DFT results

formula & space group & system & method & remark & result \\
\hline
an O vacancy near the interface of amorphous HfO2 on amorphous InGaZn4O7 & - & 2.0 Å into the amorphous InGaZn4O7 from interface 2, at a site bonded to 1 Ga + 1 In + 2 Zn, Fermi level at the VBM of amorphous InGaZn4O7, against O2 molecules & HSE06 & one site in one model; includes a wider rearrangement of the stack; not checked against measurements & defect formation energy in charge state 0 3.74 eV \\
adsorbed HCOOH on bare Cu(111) & - & undissociated, 1.14 molecules/nm² & r2SCAN+rVV10 & this method missed its lab check & energy of adsorption, negative when adsorption is favorable -0.60 eV \\
clean α-Al$_{2}$O$_{3}$(0001) surface & - & etch step *AlCl2 + HCl(g) → *AlCl2-Cl + H (on 1 O) (HCl splitting its H-Cl bond; once the site has reacted with 2 HCl), 1.37 nm² supercell & rev-vdW-DF2//r2SCAN+rVV10 & not checked against measurements; other bonds change too & energy change from the separated reactants to the product -2.40 eV \\
electron-induced dipolar dissociation of gaseous HfCl$_{2}$(NH$_{2}$)$_{2}$ into Cl⁻ and HfCl(NH$_{2}$)$_{2}$⁺ & - & - & ωB97M-V//ωB97X-D3(BJ) & not checked against measurements & thermodynamic threshold (T = 0 K) 8.24 eV \\
bare, unpassivated (-111) surface of the monoclinic polymorph of HfO$_{2}$ & - & Cl atom (bonded to Hf of the surface) of reacted HCl (split into Cl (on Hf) and H (on O)), areal coverage of 0.76 per square nanometer & r2SCAN+rVV10 & other products may be lower & bond length between adsorbate Cl and surface Hf 2.54 Å; height z (z = 0 at the top heavy atom of the adsorbate-free surface) 1.0 Å \\
a stack of α-In2Se3 (fourfold side down), α-In2Se3 (fourfold side down) and α-In2Se3 (fourfold side up) (bottom to top) in AbBcA CaAbC BaCcB stacking & - & sites lettered from the bottom, anions in capitals & rev-vdW-DF2 & not checked against measurements; rough, as the gap is nearly or fully closed; a negative gap means that bands overlap & calculated VBM–CBM gap -0.07 eV \\
short-circuited RuO$_{2}$(100)/Hf$_{0.5}$Zr$_{0.5}$O$_{2}$(001)/RuO$_{2}$(100) capacitor with a polar Pca2_1 film and O-terminated electrodes & - & 4 cation planes thick, ordered alloy, rutile RuO2 strained to fit the film, abrupt single-domain model, polarization counted from cubic fluorite, polarity named as it started, at the interface that the polarization points away from & r2SCAN+rVV10 & not checked against measurements; the film distorted out of its phase; the film reconstructed here & Hf(film)–Ru(electrode) contacts per unit interface area 6.3 per nm²; shortest contact distance between film Hf and electrode Ru atoms 3.01 Å; average contact length d$_{avg}$ from hafnium in the film to ruthenium in the electrode 3.17 Å \\
α-quartz SiO2(10-10) with 7.6 vicinal silanols per nm² & - & surface O atom (bonded to 2 Si; 1.1 Å below the surface's top heavy atom; one of 5 alike) & r2SCAN+rVV10 & - & d_O-Si 1.61 Å \\
gaseous Pd(CO)3⁻ & - & doublet, anion of: tricarbonylpalladium & ωB97X-D3(BJ) & - & zero-point energy 0.589 eV; lowest harmonic wavenumber ν̃_min 51 cm-1; highest vibrational frequency in the harmonic approximation 2036 cm-1 \\
Pt in place of one Si atom in the top plane of the Ru/Si-terminated CsCl-type RuSi(110) surface & - & - & rev-vdW-DF2 & - & Pt height above the topmost atoms of the clean surface 0.27 Å; shift of Pt from its lattice site 0.27 Å; Pt–Si nearest-neighbour distance 2.61 Å; Pt–Ru nearest-neighbour distance 2.70 Å; atoms-in-molecules (AIM) charge of platinum -0.55 e; maximum displacement of the host atoms 0.34 Å \\
ZrO$_{2}$ with the monoclinic P21/c structure and dual cation substitution by Lu (3.12%) and Ta (3.12%) & - & σ = 0, single SQS configuration, Zr$_{30}$LuTaO$_{64}$ & HSE06 & not checked against measurements & average ion-clamped dielectric constant ε$_{∞}$ 4.51 \\
Ag on Ta's site in amorphous Ta4N & - & mean over sites & RPBE on r2SCAN geometries & not checked against measurements; a learned potential made the glass; only 2 sites gave a value; sites were chosen for an easy hop of the host's atom & migration energy for exchange with a neighbouring Ta vacancy 0.85 eV; difference in vacancy-mediated diffusion activation energy from Ta self-diffusion, taken as barrier difference less vacancy binding energy -0.26 eV \\
Rh(110) with subsurface interstitial C & - & 1.6 C atoms/nm², lowest-energy site within 2.15 Å below the surface & rev-vdW-DF2 & - & C height above the topmost atoms of the clean surface -1.07 Å; C–Rh nearest-neighbour distance 1.94 Å; atoms-in-molecules (AIM) charge of carbon -0.48 e \\
gas-phase reaction Al(acac)Cl2 → Al(CH3)Cl2 + CH3C(O)CHCO & - & acac: acetylacetonate & ωB97M(2)//PBE0-D3(BJ) & not checked against measurements & ΔH$_{r}$(T = 298 K) 356.0 kJ/mol \\
scandium aluminum nitride ScAl$_{7}$N$_{8}$ & #8 & Ge substituting for Al, atomically ordered alloy, substitution at the 2a Wyckoff site, 4 neighbouring N atoms, average site–N distance 1.91 Å & DD-RSH-CAM & - & shortest Ge–N bond length, q = +1 1.85 Å; distance of the Ge atom from the lattice site, charge +1 0.00 Å; shortest Ge–N bond length, q = -1 1.95 Å; distance of the Ge atom from the lattice site, charge -1 0.24 Å; shortest Ge–N bond length, q = -3 2.12 Å; distance of the Ge atom from the lattice site, charge -3 0.47 Å \\
clean Co(0001) & - & F atom (in F5Mo; bonded to Mo, and to Co of the surface; F-Mo 1.94 Å, F-surface Co 2.10 Å; one of 2 alike) of reacted MoF6 (split into F5Mo (on Co) and F (on Co)), areal coverage of 1.19 per square nanometer & r2SCAN ΔSCF on r2SCAN+rVV10 geometries & not checked against measurements; other products may be lower & F 1s binding energy shift relative to F bonded to Mo in gas-phase MoF$_{6}$ (work function of the adsorbate-free surface added) -4.09 eV; initial-state contribution to the F 1s core-level shift relative to F bonded to Mo in gas-phase MoF$_{6}$, with the work function of the adsorbate-free surface added -1.17 eV; F 1s BE shift due to final-state effects, referenced to F bound to Mo in MoF$_{6}$ vapor (WF of the adsorbate-free surface added to the BE) -2.92 eV \\